DFT results

| Compound | Space group | Functional | Result |
|---|---|---|---|
| Rb2Na3I5 | C2/m | r2SCAN+rVV10 | density-of-states mass of conduction electrons 0.32 m_0; effective conduction band density of states (300 K) 4.6e+18 per cm³; energy difference between the first and second conduction bands 1.22 eV; mh* 1.8 m_0; valence band DOS mass 2.3 m_0; effective density of states in the valence band at 300 K 8.6e+19 per cm³ |
| Ac₂SnCl₂ | P-3m1, trigonal | r2SCAN+rVV10 | density-of-states mass of conduction electrons 1.0 m_0; effective conduction band density of states (300 K) 2.5e+19 per cm³; energy difference between the first and second conduction bands 1.63 eV; mh* 1.1 m_0; valence band DOS mass 3.8 m_0; effective density of states in the valence band at 300 K 1.9e+20 per cm³ |
| Tl₄HoEr₃S₈ | R-3m, rhombohedral | r2SCAN+rVV10 | density-of-states mass of conduction electrons 1.4 m_0; effective conduction band density of states (300 K) 4.3e+19 per cm³; energy difference between the first and second conduction bands 0.02 eV; mh* 0.36 m_0; valence band DOS mass 0.41 m_0; effective density of states in the valence band at 300 K 6.6e+18 per cm³ |
| dittmarite-type KMgPO₄·H₂O | - | DFT-r2SCAN | density-of-states mass of conduction electrons 0.48 m_0; effective conduction band density of states (300 K) 8.3e+18 per cm³; energy difference between the first and second conduction bands 1.93 eV; mh* 18 m_0; valence band DOS mass 29 m_0; effective density of states in the valence band at 300 K 4e+21 per cm³ |
| SrIn2Si2O8 | P21/c | DFT-r2SCAN | density-of-states mass of conduction electrons 0.47 m_0; effective conduction band density of states (300 K) 8.2e+18 per cm³; energy difference between the first and second conduction bands 1.43 eV; mh* 5.9 m_0; valence band DOS mass 12 m_0; effective density of states in the valence band at 300 K 1.1e+21 per cm³ |
| CaFeV(P₂O₇)₂ | P1, triclinic | r2SCAN+U | density-of-states mass of conduction electrons 17 m_0; effective conduction band density of states (300 K) 1.8e+21 per cm³; energy difference from the first conduction band to the next with the same spin 0.04 eV; separation between the spin-up and spin-down conduction band minima 1.72 eV; mh* 18 m_0; valence band DOS mass 8.2 m_0 |
| BaV(BO₃)₂ | R-3, rhombohedral | r2SCAN+U | density-of-states mass of conduction electrons 3.0 m_0; effective conduction band density of states (300 K) 1.3e+20 per cm³; energy difference from the first conduction band to the next with the same spin 0.00 eV; separation between the spin-up and spin-down conduction band minima 0.88 eV; mh* 3.6 m_0; valence band DOS mass 6.8 m_0 |
| FrTlSb | C2/m, monoclinic | r2SCAN+rVV10 | density-of-states mass of conduction electrons 1.0 m_0; effective conduction band density of states (300 K) 2.5e+19 per cm³; energy difference between the first and second conduction bands 0.22 eV; mh* 0.44 m_0; valence band DOS mass 2.0 m_0; effective density of states in the valence band at 300 K 7e+19 per cm³ |
| CrO(PO4) | P4/n | r2SCAN+U+rVV10 | density-of-states mass of conduction electrons 3.6 m_0; effective conduction band density of states (300 K) 1.7e+20 per cm³; energy difference from the first conduction band to the next with the same spin 0.00 eV; separation between the spin-up and spin-down conduction band minima 0.85 eV; mh* 6.9 m_0; valence band DOS mass 16 m_0 |
| KTlReBr6 | P-31c | r2SCAN+rVV10 | density-of-states mass of conduction electrons 14 m_0; effective conduction band density of states (300 K) 1.3e+21 per cm³; energy difference from the first conduction band to the next with the same spin 0.00 eV; mh* 3.5 m_0; valence band DOS mass 5.6 m_0; effective density of states in the valence band at 300 K 3.3e+20 per cm³ |
| Li₄NiGeO₆ | C2, monoclinic | r2SCAN+U | density-of-states mass of conduction electrons 4.4 m_0; effective conduction band density of states (300 K) 2.3e+20 per cm³; energy difference between the first and second conduction bands 0.19 eV; mh* 2.5 m_0; valence band DOS mass 3.6 m_0; effective density of states in the valence band at 300 K 1.7e+20 per cm³ |
| GdUH₂I₄ | P-6m2, hexagonal | r2SCAN+rVV10 | density-of-states mass of conduction electrons 1.1 m_0; effective conduction band density of states (300 K) 3e+19 per cm³; energy difference from the first conduction band to the next with the same spin 0.07 eV; separation between the spin-up and spin-down conduction band minima 0.14 eV; mh* 9.1 m_0; valence band DOS mass 4.9 m_0 |
| Ba₂HfOS₃ | Immm, orthorhombic | DFT-r2SCAN | density-of-states mass of conduction electrons 0.75 m_0; effective conduction band density of states (300 K) 1.6e+19 per cm³; energy difference between the first and second conduction bands 0.55 eV; mh* 0.85 m_0; valence band DOS mass 0.98 m_0; effective density of states in the valence band at 300 K 2.4e+19 per cm³ |
| TlFe₂PdBr₈ | Cm, monoclinic | r2SCAN+U+rVV10 | density-of-states mass of conduction electrons 2.6 m_0; effective conduction band density of states (300 K) 1.1e+20 per cm³; energy difference from the first conduction band to the next with the same spin 0.28 eV; separation between the spin-up and spin-down conduction band minima 0.18 eV; mh* 2.7 m_0; valence band DOS mass 2.4 m_0 |
| CoGaRhO₄ | P4₁22, tetragonal | r2SCAN+U | density-of-states mass of conduction electrons 2.8 m_0; effective conduction band density of states (300 K) 1.2e+20 per cm³; energy difference from the first conduction band to the next with the same spin 0.00 eV; mh* 5.3 m_0; valence band DOS mass 7.8 m_0; effective density of states in the valence band at 300 K 5.4e+20 per cm³ |
| BaLaZrN₃ | P2₁/m, monoclinic | DFT-r2SCAN | density-of-states mass of conduction electrons 0.93 m_0; effective conduction band density of states (300 K) 2.3e+19 per cm³; energy difference between the first and second conduction bands 1.04 eV; mh* 0.90 m_0; valence band DOS mass 1.3 m_0; effective density of states in the valence band at 300 K 3.6e+19 per cm³ |
| Rb₃BiPu₂Se₆ | C2/m, monoclinic | r2SCAN+rVV10 | density-of-states mass of conduction electrons 18 m_0; effective conduction band density of states (300 K) 1.8e+21 per cm³; energy difference from the first conduction band to the next with the same spin 0.00 eV; valence band DOS mass 19 m_0; effective density of states in the valence band at 300 K 2.1e+21 per cm³; splitting between the top valence band and the next same-spin band 0.00 eV |
| La₅Ge₃N₉ | Aea2, orthorhombic | DFT-r2SCAN | density-of-states mass of conduction electrons 2.8 m_0; effective conduction band density of states (300 K) 1.2e+20 per cm³; energy difference between the first and second conduction bands 0.00 eV; mh* 2.0 m_0; valence band DOS mass 1.8 m_0; effective density of states in the valence band at 300 K 6.2e+19 per cm³ |
| SrMnInBr₅ | C2/c, monoclinic | r2SCAN+U+rVV10 | density-of-states mass of conduction electrons 3.5 m_0; effective conduction band density of states (300 K) 1.6e+20 per cm³; energy difference from the first conduction band to the next with the same spin 0.12 eV; mh* 4.8 m_0; valence band DOS mass 4.6 m_0; effective density of states in the valence band at 300 K 2.5e+20 per cm³ |
| LiSrYS₃ | C2/m, monoclinic | DFT-r2SCAN | density-of-states mass of conduction electrons 0.49 m_0; effective conduction band density of states (300 K) 8.5e+18 per cm³; energy difference between the first and second conduction bands 0.82 eV; mh* 1.4 m_0; valence band DOS mass 3.1 m_0; effective density of states in the valence band at 300 K 1.3e+20 per cm³ |
| LuCrPoO₆ | P-31c, trigonal | DFT-r2SCAN | density-of-states mass of conduction electrons 2.5 m_0; effective conduction band density of states (300 K) 9.8e+19 per cm³; energy difference from the first conduction band to the next with the same spin 0.00 eV; mh* 2.8 m_0; valence band DOS mass 5.1 m_0; effective density of states in the valence band at 300 K 2.9e+20 per cm³ |
| strontium nitride hydride | R-3m, rhombohedral | DFT-r2SCAN | density-of-states mass of conduction electrons 1.6 m_0; effective conduction band density of states (300 K) 4.9e+19 per cm³; energy difference between the first and second conduction bands 0.93 eV; mh* 11 m_0; valence band DOS mass 28 m_0; effective density of states in the valence band at 300 K 3.8e+21 per cm³ |
| Cm₆TeO₁₂ | R-3, rhombohedral | DFT-r2SCAN | density-of-states mass of conduction electrons 0.57 m_0; effective conduction band density of states (300 K) 1.1e+19 per cm³; energy difference from the first conduction band to the next with the same spin 0.73 eV; mh* 11 m_0; valence band DOS mass 11 m_0; effective density of states in the valence band at 300 K 8.7e+20 per cm³ |
| lutetium molybdate | Pbcn, orthorhombic | DFT-r2SCAN | density-of-states mass of conduction electrons 3.5 m_0; effective conduction band density of states (300 K) 1.6e+20 per cm³; energy difference between the first and second conduction bands 0.00 eV; mh* 47 m_0; valence band DOS mass 20 m_0; effective density of states in the valence band at 300 K 2.2e+21 per cm³ |